Calculated properties

1. Bi2Ir (space group C2/m, monoclinic): DFT (r2SCAN) Debye temperature derived from elastic moduli 125.0 K
2. Sc2TeSe (space group P4/mmm): DFT (r2SCAN) Debye temperature derived from elastic moduli 304.2 K
3. MnCr2GeS6 (space group R3), R3 order with 38% unlike pairs: PET-OMat-S (machine-learned potential) Debye temperature derived from elastic moduli 436.0 K
4. SnNiPt2 (space group P4/mmm, tetragonal): PET-OMat-S (machine-learned potential) Debye temperature derived from elastic moduli 280.8 K
5. AlNb2 (space group I4/mmm, tetragonal): DFT (r2SCAN) Debye temperature derived from elastic moduli 346.8 K
6. Sc3Ca2O6 (space group C2/m, monoclinic): DFT (r2SCAN) Debye temperature derived from elastic moduli 686.5 K
7. Ge3SeTe2 (space group P3m1, trigonal): DFT (r2SCAN) Debye temperature derived from elastic moduli 222.4 K
8. AgLaBaS3 (space group Cmcm, orthorhombic): DFT-PBEsol Debye temperature derived from elastic moduli 184.2 K
9. Ti2Mg2SrO7 (space group Cm, monoclinic), Cm order with 50% unlike pairs: rigid-ion Morse (force field) Debye temperature derived from elastic moduli 551.3 K
10. Cs2MgGe (space group Cmcm), on the lattice of Cs2MgPb: DFT (r2SCAN) Debye temperature derived from elastic moduli 84.89 K
11. HgPbBaO2Br2 (space group Cm, monoclinic): DFT (r2SCAN) Debye temperature derived from elastic moduli 166.4 K
12. Al2Ga3YN6 (space group C222, orthorhombic): DFT (r2SCAN) Debye temperature derived from elastic moduli 562.2 K
13. ZnHgMg2S4 (space group P3m1, trigonal): DFT-PBEsol Debye temperature derived from elastic moduli 258.9 K
14. CaBaPCl (space group R3m, rhombohedral): DFT-PBEsol Debye temperature derived from elastic moduli 235.6 K
15. GaAg3Sr4 (space group Pmm2, orthorhombic): DFT-PBEsol Debye temperature derived from elastic moduli 179.1 K
16. RhNaSe2 (space group R-3m, rhombohedral): DFT-PBEsol Debye temperature derived from elastic moduli 267.4 K